DFT results

formula, system, method, remark, reaction threshold energy from thermochemistry at 0 K [eV]
gas-phase dissociative ionization e⁻ + MeSH → CH3 + SH⁺ + 2 e⁻, parent molecule: methanethiol, CCSD(T)//ωB97X-D3(BJ), not checked against measurements, 13.44
the gas-phase ion-pair formation e⁻ + IrO2F → IrOF⁺ + O⁻ + e⁻, -, r2SCAN-D4//ωB97X-D3(BJ), not checked against measurements, 13.87
electron-attachment-induced OH loss from gas-phase Al(OH)3 giving Al(OH)2⁻, -, ωB97M-V//ωB97X-D3(BJ), not checked against measurements, 4.06
gas-phase electron-impact dissociative ionization Mn(CO) + e⁻ → CO⁺ + Mn + 2e⁻, -, r2SCAN-D4//ωB97X-D3(BJ), not checked against measurements, 13.84
the gas-phase dissociative ionization e⁻ + Hacnac → CH3C(O)CHC(CH3)NH⁺ (rearranged) + CH3 + 2 e⁻, parent molecule: 4-methylamino-3-penten-2-one, ωB97M-V//ωB97X-D3(BJ), -, 10.90
gas-phase dissociative electron attachment e⁻ + NHEt → C2H5 + NH⁻, parent molecule: ethylaminyl radical, PBE0-D3(BJ)//ωB97X-D3(BJ), not checked against measurements, 3.11
gas-phase dissociative electron attachment e⁻ + Fe(OH)(Me-amd) → Fe(OH) + Me-amd⁻, "Me-amd: N,N'-dimethylacetamidinato", r2SCAN-D4//ωB97X-D3(BJ), not checked against measurements; a ground state's spin is unsure, 2.37
gas-phase electron-impact dissociative ionization NbCl5(OH2) + e⁻ → H2O⁺ + NbCl5 + 2e⁻, -, ωB97M-V//ωB97X-D3(BJ), not checked against measurements, 13.14
gas-phase dissociative ionization e⁻ + ZnMe(GeH3) → Zn(GeH3)⁺ + CH3 + 2 e⁻, -, r2SCAN-D4//ωB97X-D3(BJ), not checked against measurements, 9.83
the gas-phase dissociative ionization e⁻ + Ta(vinyl)F4 → Ta(vinyl)F3 + F⁺ + 2 e⁻, -, r2SCAN-D4//ωB97X-D3(BJ), not checked against measurements, 23.67
electron-attachment-induced NH2 loss from gas-phase SeH(NH2) giving SeH⁻, -, r2SCAN-D4//ωB97X-D3(BJ), not checked against measurements, 0.08
the gas-phase ion-pair formation e⁻ + GaH2(NMe3) → GaH2⁻ + NMe3⁺ + e⁻, -, ωB97M-V//ωB97X-D3(BJ), not checked against measurements, 7.43
VI + I⁻ channel of DEA to gaseous VI2, -, CCSD(T)//ωB97X-D3(BJ), not checked against measurements, 0.48
gas-phase ion-pair dissociation e⁻ + CH3I → CH3⁺ + I⁻ + e⁻, -, ωB97M-V//ωB97X-D3(BJ), not checked against measurements, 9.13
ICl + Cl⁻ channel of DEA to gaseous ICl2, -, r2SCAN-D4//ωB97X-D3(BJ), not checked against measurements, -2.30
the gas-phase dissociative electron attachment e⁻ + GaCl(NH2)2 → Ga(NH2)2⁻ + Cl, -, ωB97M-V//ωB97X-D3(BJ), not checked against measurements, 3.11
the gas-phase dissociative electron attachment e⁻ + SiFClBr → SiFBr + Cl⁻, -, r2SCAN-D4//ωB97X-D3(BJ), not checked against measurements, -0.48
the gas-phase dissociative electron attachment e⁻ + SnH3(CF3) → SnH3⁻ + CF3, -, B2GP-PLYP-D3(BJ)//ωB97X-D3(BJ), not checked against measurements, 0.99
the gas-phase dissociative electron attachment e⁻ + AsOBr2 → AsOBr + Br⁻, -, CCSD(T)//ωB97X-D3(BJ), not checked against measurements, -2.57
BH2(CO) + H⁻ channel of DEA to gaseous BH3(CO), -, CCSD(T)//ωB97X-D3(BJ), not checked against measurements, 2.61
gas-phase ion-pair formation e⁻ + SiHMeCl2 → SiHMeCl⁺ + Cl⁻ + e⁻, -, r2SCAN-D4//ωB97X-D3(BJ), not checked against measurements, 8.52
the gas-phase ion-pair formation e⁻ + CoCl(tmeda) → Co(tmeda)⁺ + Cl⁻ + e⁻, tmeda: tetramethylethylenediamine, B2GP-PLYP-D3(BJ)//ωB97X-D3(BJ), not checked against measurements, 5.92
InCl(OSiH3) + Cl⁻ channel of DEA to gaseous InCl2(OSiH3), -, CCSD(T)//ωB97X-D3(BJ), not checked against measurements, 0.17
gas-phase dissociative ionization e⁻ + BMe(NH3) → B(NH3) + CH3⁺ + 2 e⁻, -, B2GP-PLYP-D3(BJ)//ωB97X-D3(BJ), not checked against measurements, 13.42
CHFBr + H⁺ + 2e⁻ channel in the electron ionization of gas-phase CH2FBr, -, B2GP-PLYP-D3(BJ)//ωB97X-D3(BJ), this method's mean absolute error is over its lab check's limit, 17.71
gas-phase dissociative electron attachment e⁻ + AlHMeCl → AlHCl⁻ + CH3, -, CCSD(T)//ωB97X-D3(BJ), not checked against measurements, 1.91
gas-phase ion-pair formation e⁻ + Ti(MeCp)Br3 → Ti(MeCp)Br2⁺ + Br⁻ + e⁻, -, r2SCAN-D4//ωB97X-D3(BJ), not checked against measurements, 7.21
gas-phase dissociative electron attachment e⁻ + SiH2MeCl → SiH2Me + Cl⁻, -, ωB97M-V//ωB97X-D3(BJ), not checked against measurements, 1.29
the gas-phase dissociative ionization e⁻ + TiPhCl3 → TiCl3 + Ph⁺ + 2 e⁻, -, B2GP-PLYP-D3(BJ)//ωB97X-D3(BJ), not checked against measurements, 11.09
the gas-phase dissociative ionization e⁻ + PO2 → PO + O⁺ + 2 e⁻, -, B2GP-PLYP-D3(BJ)//ωB97X-D3(BJ), not checked against measurements, 18.75
"dissociative electron ionisation of an isolated SiH2FCl molecule into SiH2Cl⁺, atomic fluorine and 2 outgoing electrons", -, r2SCAN-D4//ωB97X-D3(BJ), not checked against measurements, 14.46
the gas-phase dissociative electron attachment e⁻ + Fe(CO)2(NO)2 → Fe(CO)(NO)2⁻ + CO, -, ωB97M-V//ωB97X-D3(BJ), not checked against measurements; spin-contaminated, -0.60